unsupported 5-cation-layer HfO2 (-111) slab cleaved from the monoclinic P21/c phase, with 1 HF taken up on each face per 44 Å² cell by r2SCAN+rVV10 (remark: not checked against measurements; sensitive to the arrangement of H) → average nearest-neighbour bond length in cation plane 1 starting from the higher-vacuum-level face 2.115 Å, average nearest-neighbour bond length in cation plane 2 starting from the higher-vacuum-level face 2.124 Å, average nearest-neighbour bond length in cation plane 3 starting from the higher-vacuum-level face 2.123 Å, average nearest-neighbour bond length in cation plane 4 starting from the higher-vacuum-level face 2.126 Å, average nearest-neighbour bond length in cation plane 5 starting from the higher-vacuum-level face 2.119 Å
self-trapped hole center in the peroxide configuration (q = +2) in a-InGaZnO4 (quench rate 270 K ps⁻¹), on atoms within a few Å of an O site at the top of the valence band, originally bonded to Ga at 1.86 Å, Zn at 1.93 Å, In at 2.09 Å by DD-PBE0 (remark: a learned potential made the glass; not checked against measurements, and a related check on crystals missed; one site in one model) → charge-state transition level (2+/0) under the CBM 2.26 eV, charge-state transition level (2+/0) referenced to the VBM 1.35 eV
gaseous NbCl5(OH2), name: aquapentachloroniobium by ωB97M-V//ωB97X-D3(BJ) (remark: not checked against measurements) → vertical ionization energy 10.76 eV, adiabatic ionisation potential (AIP) 9.75 eV, VEA 2.83 eV, AEA 3.28 eV, VDE (anion) 3.61 eV
Zr(NMe2)4 adsorbed on amorphous Si3N4 with 4.3 NH2 and 4.3 NH per nm², coverage 0.86 per nm², intact by rev-vdW-DF2//r2SCAN+rVV10 (remark: not checked against measurements; partly dissociated, with a bond stretched by over 18%; one small patch, and a learned potential made the glass; the surface is metastable, as it has a lower form; a bond of the surface opens) → electronic adsorption energy ΔE_ads, exothermic negative -1.56 eV
clean Ir(111), surface Ir atom (bonded to 9 Ir, and to Cl of the adsorbate; level with the adsorbate-free surface's top heavy atom; one of 6 alike) beside the adsorbed product of the step TiCl3* → TiCl2* + Cl* (earlier: TiCl4 dissociates at its bond to Cl), coverage 0.98 per nm² by r2SCAN ΔSCF on r2SCAN+rVV10 geometries (remark: its lab check passed, but had no case like this; the product may have lower forms) → iridium 4f7/2 electron binding energy below the Fermi level after calibration against a single experimental peak 60.46 eV, ΔEB(Ir 4f7/2) relative to the substrate line -0.35 eV, initial-state component of the Ir 4f7/2 binding energy shift with respect to the substrate line -0.35 eV, final-state component of the Ir 4f7/2 CLS (referenced to the substrate line) 0.00 eV
amorphous In-Ga-Zn oxide (In:Ga:Zn = 1:1:4), O atom (bonded to 1 Ga and 2 Zn at 1.80 to 1.96 Å), defect-free, quenched sample 3 by DFT-r2SCAN (remark: such values missed their lab check; a learned potential made the glass) → ¹⁷O quadrupolar coupling constant C_Q 5.10 MHz, quadrupolar asymmetry 0.23
H2O + Ge(SiH3)2(OSiH3)2 → Ge(OH)(SiH3)(OSiH3)2 + SiH4 (in water), undissociated molecules at 1 mol/L in pure water, no explicit solvent by LC-ωPBE-D3(BJ)/SMD//B3LYP-D4 (remark: checked against only a few measurements) → ΔG_rxn at 25 °C -32.3 kJ mol⁻¹
clean RuAl(110) surface, C atom (bonded to 2 H and C, and to Ru of the surface) of intact adsorbed C2H4, coverage 1.00 per nm² by RPBE ΔSCF on r2SCAN+rVV10 geometries (remark: not checked against measurements) → chemical shift of the carbon 1s binding energy relative to C with 2 H and one C as neighbours in C2H4 vapour after adding the work function of the surface without adsorbate -2.65 eV
Si–N bond cleavage by aqueous NH2O⁻ in the silicon nitride cluster model SiF3-NHSiH3, 3 further explicit waters, etchant at 1 mol/L, associative path by r2SCAN-D4/SMD//B3LYP-D4 (remark: this method missed its lab check; the change with temperature is unreliable; ωB97M-V's Si-N barriers are far below those from measured etch rates) → log₁₀(k_TST/s⁻¹) per bond (80 °C, [etchant] = 1 M) 6.7
the reaction Rh(EtCp)(chd)* + O* → Rh(cyclo[CH2CHCHCHCHCH])(EtCp)* + OH* on Rh(111), chd: 1,3-cyclohexadiene by optB88-vdW//rev-vdW-DF2 (remark: the same calculation in rev-vdW-DF2 missed its lab check) → activation energy relative to the separately adsorbed reactants 1.20 eV
a-In–Ga–Zn–O with cation ratio In:Ga:Zn = 4:1:1, O atom (bonded to 3 In and 1 Ga at 1.93 to 2.20 Å), defect-free, quenched sample 3 by HSE06 on r2SCAN geometries (remark: such values missed their lab check; a learned potential made the glass) → ¹⁷O quadrupolar coupling constant C_Q 3.20 MHz
a-In–Ga–Zn–O with cation ratio In:Ga:Zn = 2:1:1, In atom (bonded to 6 O at 2.11 to 2.28 Å), defect-free, quenched sample 1 by DFT-r2SCAN (remark: such values missed their lab check, which had only other elements; a learned potential made the glass) → ¹¹⁵In C_Q 211 MHz, quadrupolar asymmetry 0.88